Q: What does PBE0-D3(BJ) give for the gas-phase reaction Co(acac)(CO)2 + H2 → CoH(CO)2 + Hacac (acac: acetylacetonato) (remark: not checked against measurements; a ground state's spin is unsure)?
A: The enthalpy change of the reaction at 298 K is 157.1 kJ mol⁻¹ and the entropy change of the reaction at 298 K and 1 bar is 75 J/(mol K).

Q: What does B2GP-PLYP-D3(BJ)//ωB97X-D3(BJ) give for the gas-phase electron-impact dissociative ionization e + S3 → S2⁺ + S + 2e (parent molecule: trisulfur) (remark: not checked against measurements)?
A: The reaction threshold energy from thermochemistry at 0 K is 11.87 eV.

Q: What does r2SCAN+rVV10 give for a free-standing (10-10) film of 6 cation layers cut from wurtzite (P63mc) GaN (2×1 cell, with 3 H2O taken up on each face per 33 Å² cell) (remark: not checked against measurements)?
A: The percentage change from bulk in the separation of cation layers 1 and 2 (labelled from the surface inwards, mean of upper and lower faces) is 0.2 %, the percentage change from bulk in the separation of cation layers 2 and 3 (labelled from the surface inwards, mean of upper and lower faces) is -0.1 % and the percentage change from bulk in the separation of cation layers 3 and 4 (labelled from the surface inwards, mean of upper and lower faces) is -0.1 %.

Task: estimate the r2SCAN+rVV10 result for the 180° domain wall on (100) in polar orthorhombic (Pca21) ZrO2 (with the tetragonal pattern kept and the polar layers in register, strained across the polar axis by +1.5% along a and 0% along b) (remark: not checked against measurements).
Answer: domain-wall energy 214.6 mJ/m², domain-wall migration barrier for a one-step shift of the whole wall, with O staying in its cation tetrahedron 72.8 mJ/m², zero-barrier field for whole-wall motion (T = 0 K, oxygen remaining in its tetrahedral cation cage) 7.0 MV/cm, polarization jump across the domain wall, O kept within its cation tetrahedron 101.4 μC/cm2 and excess thickness due to the domain wall 3 pm

Q: What does B2GP-PLYP-D3(BJ)//ωB97X-D3(BJ) give for gaseous BCl2(OSiH3) (name: dichloro(siloxy)borane) (remark: not checked against measurements)?
A: The VIE is 11.54 eV and the adiabatic ionization potential is 10.66 eV.

Q: What does LDA give for monoclinic (P21/c) Hf0.5Zr0.5O2 with Ba on 3.12% of the cation sites and compensating vacancies on 1.56% of the O sites (clamped to the polar phase's (111) plane at 0% biaxial strain, in its own lowest orientation, one quasi-random Zr16Hf15BaO63 cell) (remark: not checked against measurements)?
A: The shortest pseudocubic lattice parameter is 5.062 Å, the pseudocubic lattice parameter bpc, with apc ≤ bpc ≤ cpc is 5.156 Å and the largest pseudocubic lattice parameter is 5.329 Å.

Q: What does scalar-relativistic CCSD(T) give for the isolated neutral Ca–Ag diatomic system (lowest electronic state found, head-on collision, vs. center-of-mass energy) (remark: not checked against measurements)?
A: The internuclear separation at closest approach for E = 1 eV is 2.073 Å, the internuclear separation at closest approach for E = 3 eV is 1.894 Å, the internuclear separation at closest approach for E = 10 eV is 1.619 Å, the internuclear separation at closest approach for E = 30 eV is 1.349 Å, the internuclear separation at closest approach for E = 100 eV is 1.056 Å and the internuclear separation at closest approach for E = 300 eV is 0.816 Å.

Task: estimate the GGA-PBEsol result for polar orthorhombic (Pca21) ZrO2 with Y on 12.5% of the cation sites and compensating vacancies on 3.12% of the O sites, with the dopants filling adjacent cation planes in turn, normal to the polar phase's b axis (no applied stress, Zr28Y4O62 supercell, polarization reversed uniformly by way of the tetragonal phase) (remark: the polar phase is strongly distorted; includes an atom's hop to another site).
Answer: spontaneous polarization Ps (half the switched charge along c) 32.9 μC/cm2

Q: What does PBE0-D4//rev-vdW-DF2 give for solid Mo(iPr-amd)(C5Me5)(CO)2 (Pnma molecular crystal, 4 f.u. per primitive cell) (remark: the same calculation in rev-vdW-DF2 missed its lab check on differences between like compounds)?
A: The magnitude of the static lattice energy (vibrations neglected) is 107.2 kJ mol⁻¹, the latent heat of sublimation at 298 K, estimated by subtracting 2RT from the static energy is 102.2 kJ mol⁻¹ and the dispersion component (D4) of the static energy of sublimation is 116.6 kJ mol⁻¹.

Task: estimate the LAK on r2SCAN geometries result for an In atom (with a share of the trapped electrons; neighbours O at 2.10, 2.15, 2.21 and 2.53 Å; nearest metal In at 2.83 Å; 4.74 Å from the defect) at interstitial H (charge -1; as a hydroxyl; nearest metals Ga at 2.4 Å, In at 2.6 Å, In at 2.7 Å, In at 3.2 Å and In at 3.2 Å) in amorphous In-Ga-Zn oxide (In:Ga:Zn = 2:2:1) (remark: such values missed their lab check, which had only other elements; a learned potential made the glass; metals trap two of the electrons, and in HSE06 such forms are almost never as stable as charge +1; includes a lasting rearrangement of the glass).
Answer: C_Q (e²qQ/h) of ¹¹⁵In -302 MHz and quadrupolar asymmetry parameter ηQ 0.12

Q: What does PBEsol on r2SCAN geometries give for Al on Ta's site in amorphous Ta4N (mean over sites) (remark: not checked against measurements; a learned potential made the glass; some hops differ from the host atom's; sites were chosen for an easy hop of the host's atom)?
A: The vacancy binding energy, Eb, with a neighbouring Ta vacancy (positive if attractive) is 0.01 eV and the relative activation energy for vacancy hopping vs Ta (barrier difference less binding) is -0.37 eV.

Task: estimate the r²SCAN result for WSi2 (tungsten silicide) (space group I4/mmm, No. 139) (C11b-type structure, uniaxially strained normal to (110), without Poisson contraction) (remark: past the first instability in r2SCAN).
Answer: E_strain at tensile strain ε = 12% 219.2 meV/atom, E_strain at tensile strain ε = 15% 315.5 meV/atom, E_strain at tensile strain ε = 18% 418.8 meV/atom, E_strain at tensile strain ε = 21% 525.8 meV/atom, E_strain at tensile strain ε = 24% 633.9 meV/atom and E_strain at tensile strain ε = 27% 740.8 meV/atom

Task: estimate the rev-vdW-DF2//r2SCAN+rVV10 result for the reaction [C2H3O2]* + Hf(NO3)4 → NO3* + [C2H3O2]Hf(NO3)3 at a full inhibitor layer of acetic acid (bound by AcOH + NH2* → C2H3O2* + NH3; 4.3 per nm²), less one molecule per cell, on amorphous Si3N4 film surface with NH2 and NH site densities of 4.3 and 4.3 nm⁻², respectively (1.16 nm² surface unit cell) (remark: not checked against measurements; its edge-sharing tetrahedra may be unusually reactive; one patch of a glass that a learned potential made; the slab has a lower form).
Answer: reaction energy to the adsorbed products, relative to the separated reactants -0.60 eV and reaction energy including product desorption, relative to the separated reactants 0.01 eV

Task: estimate the ωB97M-V/SMD//B3LYP-D4 result for oxidative attack of aqueous HO2⁻ on the Si–H bond of Si(OH)2F-H (1 M etchant, +3 explicit H2O, multi-step oxidation) (remark: this method missed its lab check; probably too high, as this functional overestimates saddles with a long O-O bond).
Answer: electronic energy of the second transition state relative to the separated reactants (H-O forms, Si-H breaks and O-O breaks) -12.2 kJ/mol

Q: What does ωB97M-V//ωB97X-D3(BJ) give for gaseous TaHF2⁺ (cation of: difluorohydridotantalum)?
A: The 2S+1 (ground state) is 2.

Q: What does HSE06-D3(BJ)//r2SCAN+rVV10 give for the reaction Cd* + 2 F* + 2 CH4(g) → Cd vacancy + Cd(CH3)2(g) + 2 HF(g) at a top Cd atom (originally bonded to 7 F) on CdF2 (111) (surface unit cell of 1.50 nm²) (remark: r2SCAN+rVV10 missed its lab check on which materials etch)?
A: The overall reaction energy per atom removed is 5.46 eV.

Task: estimate the r²SCAN result for wurtzite-structure AlN containing 8.33 at.% magnesium and 8.33 at.% silicon relative to total cations ((0001) film, in-plane biaxial strain 0%, a single quasi-random Al40Mg4Si4N48 configuration) (remark: not checked against measurements).
Answer: basal-plane static dielectric constant at fixed strain 7.96 and c-axis static dielectric constant, strain-clamped 9.34

Task: estimate the HSE result for an O2 molecule at an interstitial site in amorphous InGaZnO with an In:Ga:Zn ratio of 5:1:3 (at a void-edge site hosting molecular O2 (S = 1) at q = 0, one O coordinated to In at 2.59 Å and the other to no metal) (remark: a learned potential made the glass; not checked against measurements, and a related check on crystals missed; one site in one model).
Answer: transition level ε(0/2-) measured down from the CBM 0.12 eV, transition level ε(0/1-) measured down from the CBM 0.41 eV and transition level ε(1-/2-) measured down from the CBM -0.17 eV

Task: estimate the ωB97X-D3(BJ) result for gaseous CHFCl2⁺ (doublet, cation of: dichlorofluoromethane).
Answer: Hirshfeld spin population on the F atom 0.00 and Hirshfeld spin population ρ_spin of each Cl 0.49

Task: estimate the HISS result for a-In-Ga-Zn-O (In:Ga:Zn = 1:1:4) containing an H_i defect (site-averaged) (remark: a learned potential made the glass; not checked against measurements).
Answer: lowest single-hop barrier, charge +1, proton hopping to another O 0.69 eV

Q: What does PBEsol ΔSCF on r2SCAN+rVV10 geometries give for a C atom (in C2H3O2; bonded to 2 O and C, and to La of the surface) of reacted acetic acid (split into C2H3O2 (on La) and H (on O)) on clean hexagonal La2O3(0001) (θ = 0.83 nm⁻²) (remark: its lab check passed, but had no case like this; other products may be lower; a little less sure, as it converged slowly)?
A: The C 1s binding energy (referenced to the vacuum level of the adsorbate-free surface, calibrated to one measured line) is 293.11 eV.

Q: What does r2SCAN+rVV10//rev-vdW-DF2 give for the reaction Co(acac)3(g) + 2 Si2Cl6(g) + 3/2 H2(g) → CoSi(s) + 3 SiCl4(g) + 6 C2H4(g) + 3 CO2(g) (acac: acetylacetonate) (remark: this method missed its lab check, putting depositions too far uphill)?
A: The ΔEel for the reaction is 3.65 eV, the Gibbs free energy change at 200 °C for gaseous reactants and products each at 1 bar is -2.27 eV, the Gibbs free energy change at 300 °C for gaseous reactants and products each at 1 bar is -3.42 eV and the Gibbs free energy change at 400 °C for gaseous reactants and products each at 1 bar is -4.55 eV.

Task: estimate the a collision-limit estimate on ωB97M-V//PBE0-D3(BJ) result for the gas-phase reaction VEt4 → VEt3 + Et (remark: not checked against measurements).
Answer: log₁₀ of the upper-bound high-pressure-limit rate coefficient in s⁻¹ at 200 °C -0.7, log₁₀ of the upper-bound high-pressure-limit rate coefficient in s⁻¹ at 300 °C 2.9 and log₁₀ of the upper-bound high-pressure-limit rate coefficient in s⁻¹ at 400 °C 5.4

Q: What does GGA-PBEsol give for Gd,Ti-codoped polar orthorhombic (Pca2_1) ZrO2 with Gd on 12.5% and Ti on 6.25% of the cation sites and compensating vacancies on 3.12% of the O sites (unstressed, disorder represented by a single Zr26Gd4Ti2O62 quasirandom cell) (remark: not checked against measurements; the polar phase is strongly distorted)?
A: The Hill average of the bulk modulus, KH is 198 GPa and the Hill-averaged shear modulus is 84 GPa.